According to DFT (PBEsol), Y4Co2Sn5 in C2/m has a bulk modulus of 85 GPa. At the SCAN+rVV10 level, Y4CGe2 in I4/mmm shows a density of states within about 0.2 eV of the Fermi level of 0.099 states/eV per atom. At the vdW-DF-C09 level, Mg2NbO3 in C2/m (remark: doubtful: it includes the strain energy of another functional's geometry) shows a formation energy of -2.40 eV/atom. At the PET-OMat-S (machine-learned potential) level, Ta8Ge in I4/mmm shows a volume of 18.0 Å³/atom. At the PET-OMAD-S (machine-learned potential) level, GaIn4AsSb4 in R3m (under uniaxial strain of +0.5% in the [0001] direction) shows a volume of 32.3 Å³/atom. According to r2SCAN meta-GGA, LiScSn2O6 in R3 has a volume of 11.5 Å³/atom. According to HSE03, NbRu6Si5 in Cmmm has a volume of 12.9 Å³/atom. According to DFT (PBEsol), Mn3Co in I4/mmm has a lattice constant a of 3.443 Å, a lattice constant c of 13.73 Å, a density of 9.133 g/cm³ and a mean distance to the nearest neighbour of 2.427 Å. At the PET-OMat-S (machine-learned potential) level, CsRb2Au3Sb2 in R-3m shows a volume of 36.5 Å³/atom. According to r2SCAN meta-GGA, LiLa2AgO2S2 in P-4m2 has a hole mass (harmonic mean over directions) of 0.711 m_e. At the DFT (PBEsol) level, Mn5CuGe2 in Amm2 (under uniaxial strain of -2% in the [010] direction) shows a magnetic moment of 1.03 μB/atom. According to PET-OMat-S (machine-learned potential), GaAlB2As4 in Amm2 has a volume of 18.6 Å³/atom. According to HSE06 hybrid DFT, Re2MoSe2Te4 in P3m1 has a computed band gap of 0.00 eV. At the DFT (PBEsol) level, WMoGeSi3 in P4mm (+1.5% biaxial strain in the (001) plane) shows a volume of 14.1 Å³/atom. According to DFT-LDA, Mn2SbBi in R-3m (constrained to the Sc2SbBi lattice) has a density of states within about 0.2 eV of the Fermi level of 0.489 states/eV per atom, a mean Fermi velocity of 6.040 10⁵ m/s, a spin polarisation near the Fermi level of 19.74 % and a largest spin moment on one atom of 3.975 μB. At the MS2 level, Mn2Ga3 in P-3m1 (remark: doubtful: it includes the strain energy of another functional's geometry) shows a formation energy of -0.08 eV/atom. At the PET-OMat-S (machine-learned potential) level, RuCoCuAl in P4mm shows an elastic constant C44 of 131.0 GPa and a Poisson's ratio (Hill average) of 0.334. At the TM level, CoNi5Cu10 in Cmmm shows a computed band gap of 0.00 eV. According to HSE06 hybrid DFT, Ti2AlC MAX phase in P63/mmc (biaxial ε∥ = +3%, (10-10) plane) has a volume of 14.4 Å³/atom. At the HSE06 hybrid DFT level, W2GaC in R3m shows a lowest optical phonon at the zone centre (negative if imaginary) of 109.5 cm⁻¹. At the GW (G0W0 from r2SCAN) level, KGaBr6 in P1 (constrained to the RbGaBr6 lattice) shows a computed band gap of 5.10 eV. At the r2SCAN+D3(BJ) level, CS2 (carbon disulfide) in Pa-3 (2 GPa) shows an enthalpy relative to the P42/mnm structure of -11.20 meV/atom. At the r2SCAN+rVV10 level, Sn5SiC4 in R3m shows a density of 6.510 g/cm³, a mean distance to the nearest neighbour of 2.207 Å, a lattice constant a of 3.117 Å, a lattice constant c of 60.92 Å and a mean distance from the Sn site to its first shell of neighbours of 3.081 Å. According to HSE06 hybrid DFT, Cd2Zn2Se3Te in C2 (biaxial ε∥ = +0.5%, (001) plane) has a computed smallest direct gap of 1.678 eV, a hole mass (harmonic mean over directions) of 0.271 m_e, an energy relative to the unstrained cell of 0.209 meV/atom and a mean in-plane stress, positive in tension of 0.368 GPa.